DFT results

Task: estimate the r2SCAN result for ZnCdSe₂ [P3m1, no. 156] (+3.6% biaxial strain in the (0001) plane, other dimensions held).
Answer: effective mass of electrons 0.10 mₑ

Q: What does PBEsol give for GeSiO₄ [C2, no. 5] (+1.5% biaxial strain in the (001) plane)?
A: The a is 9.044 angstrom, the unit-cell parameter b is 5.111 angstrom, the c-axis lattice parameter is 8.393 angstrom, the crystal density is 2.820 g cm⁻³, the ⟨dNN⟩ is 1.688 angstrom and the distance from germanium to the closest atom in its first coordination shell is 1.758 angstrom.

Q: What does GFN1-xTB (tight binding) give for GaAlP₂ [F4̄3m, no. 216]?
A: The volume per atom is 22 Å3/atom.

Task: estimate the PBE result for a freestanding sheet of TiSnS₄.
Answer: E_vac − E_VBM 6.3 eV

Task: estimate the SevenNet-0 (machine-learned potential) result for GaAlN₂ [P3m1, no. 156].
Answer: formation energy per atom -1.0 eV per atom

Q: What does PET-MAD-S 1.6 (machine-learned potential) give for ScAlGa₂N₄ [R3m, no. 160]?
A: The volume per atom is 10 Å3/atom.

Task: estimate the PBEsol result for ZrMoN2 [P-6m2] (+1.5% shear strain between [1-100] and [11-20]).
Answer: density of electronic states g(E) within roughly 0.2 eV on either side of the Fermi level 0.532 states/eV per atom, E_strain 1.111 meV atom⁻¹ and shearing stress (τ) 2.222 GPa

Q: What does PBE give for Ti3PtSi4 [Pm] (+1% uniaxial strain along [010])?
A: The longest Si–neighbour distance in the first coordination sphere is 2.817 angstrom and the average transverse strain is -0.392 %.

Task: estimate the PBEsol result for Fe₄Co₅Pt [Cmmm, no. 65] (+1% uniaxial strain along [001], other dimensions held).
Answer: density of electronic states g(E) within roughly 0.2 eV on either side of the Fermi level 0.965 states/eV per atom, DOS spin polarization near EF -64.64 %, largest atomic spin magnetic moment 2.589 μ_B, E_strain 1.274 meV atom⁻¹ and uniaxial normal stress (compression negative) 3.736 GPa

Task: estimate the PBE+U result for Pb3NiRhO6 [R-3c].
Answer: largest atomic spin magnetic moment 1.750 μ_B

Task: estimate the LDA result for Sr₂HfSnO₆ [P4/mmm, no. 123] (at 12 GPa).
Answer: a 5.601 angstrom, c-axis lattice parameter 3.982 angstrom, crystal density 7.557 g cm⁻³, ⟨dNN⟩ 2.144 angstrom, distance from oxygen to the closest atom in its first coordination shell 1.975 angstrom and longest O–neighbour distance in the first coordination sphere 1.991 angstrom

Task: estimate the MACE-MPA-0 (machine-learned potential) result for RuIrSi4 [R-3m] (remark: doubtful: it relaxed to a cell whose proportions differ from the given one's by over 8%).
Answer: volume per atom 16 Å3/atom

Q: What does LDA give for In3AlP2As2 [Cm] (+1.5% biaxial strain in the (100) plane)?
A: The volume per atom is 25 Å3/atom.

Task: estimate the PBEsol result for Ba₂SnTiO₆ [P4mm, no. 99] (+1.5% shear strain between [001] and [100]) (remark: doubtful).
Answer: orientationally averaged effective hole mass (harmonic average) 1.109 mₑ

Task: estimate the BLYP result for TiMo2N3 [P63/mmc].
Answer: density of electronic states g(E) within roughly 0.4 eV on either side of the Fermi level 0.382 states/eV per atom

Q: What does PET-MAD-S 1.6 (machine-learned potential) give for Pb₄Sn₃S₅Se₂ [R3m, no. 160] (-1% biaxial strain in the (0001) plane)?
A: The volume per atom is 26 Å3/atom.

Task: estimate the PBE result for Al4P3As [Cm] (+1.2% biaxial strain in the (001) plane).
Answer: ε(0) 11

Q: What does GW (G0W0 from PBE) give for rutile GeO₂ (-1% biaxial strain in the (001) plane)?
A: The calculated band gap Eg is 3.2 eV.
Experimentally, unstrained GeO2 (rutile, P42/mnm) has an optical gap of 5.35 eV (direct-allowed transition).

Task: estimate the HSE06@PBE result for a freestanding sheet of Tl₂ClI (+1.5% biaxial strain in its plane).
Answer: calculated direct band gap 2.954 eV

Task: estimate the PET-MAD-S 1.6 (machine-learned potential) result for MgGa₂GeN₄ [I4̄, no. 82] (+1.5% biaxial strain in the (110) plane).
Answer: E_strain 6.372 meV atom⁻¹ and half-trace of the in-plane stress tensor (compression negative) 5.747 GPa

Task: estimate the SevenNet-l3i5 (machine-learned potential) result for BiRuAl₂O₆ [R3, no. 146] (remark: without LO-TO splitting).
Answer: highest phonon wavenumber at q = 0 (without LO–TO splitting) 645 1/cm

Q: What does r2SCAN+SOC give for Fe₂SSe [P6̄m2, no. 187] (at 6 GPa)?
A: The volume per atom is 13 Å3/atom.

Q: What does LDA give for BaZnBiF [P4/nmm, no. 129]?
A: The volume per atom is 23 Å3/atom.

Task: estimate the r2SCAN result for AuAlSSe [Cc].
Answer: orientationally averaged effective hole mass (harmonic average) 0.441 mₑ